First-principles data

## HfTaMoC3 [P3m1], strained +1.5% in shear between [1-100] and [11-20]
DFT-PBEsol results
density of states within about 0.2 eV of the Fermi level: 0.395 states/eV per atom
energy relative to the unstrained cell: 1.542 meV/atom
shear stress: 3.060 GPa

## LiAuTe [Fddd], ε_[010] = +1.5%, uniaxial
DFT-PBE results
energy relative to the unstrained cell: 0.233 meV/atom
uniaxial stress, positive in tension: 0.204 GPa

## Li2CuW2O8 [P-1], ε_[100] = +3%, uniaxial
PET-OMat-S (machine-learned potential) results
energy relative to the unstrained cell: 4.014 meV/atom
uniaxial stress, positive in tension: 3.737 GPa

## PtAgCu4 [Pm], +1% equibiaxial strain in (001), other strain components zero
EAM (force field) results
energy relative to the unstrained cell: 1.990 meV/atom
mean in-plane stress, positive in tension: 2.397 GPa

## SnCO4 [I-4], (001) in-plane biaxial strain of -1.2%
DFT-PBE results
lattice constant a: 4.784 Å
lattice constant c: 6.849 Å
density: 4.126 g/cm³
mean distance to the nearest neighbour: 1.503 Å
shortest distance from Sn to its first shell of neighbours: 1.998 Å
longest distance from Sn to its first shell of neighbours: 1.998 Å

## Cd3HgZnSe5 [Cc]
DFT-r2SCAN results
hole mass (harmonic mean over directions): 0.194 m_e
energy relative to the Cm order with 33% unlike pairs: -3.974 meV/atom

## Sr2OCl2 [Cmmm]
DFT-PBEsol results
mean electron mass: 0.60 electron masses

## 10H-ZnS [P63mc]
DFT-PBEsol results
lattice constant a: 3.785 Å
lattice constant c: 30.94 Å
density: 4.215 g/cm³
mean distance to the nearest neighbour: 2.318 Å
shortest distance from S to its first shell of neighbours: 2.318 Å
longest distance from S to its first shell of neighbours: 2.323 Å
observed: a = 3.824, c = 31.2 Å (wurtzite 10H); ZnS (phase not stated): density 4.09 g/cm³ (298 K, CVD)